First-principles data

At the r2SCAN level, FrRh(SO4)2 (space group P-1) shows a splitting of the top two valence bands of 0.30 eV.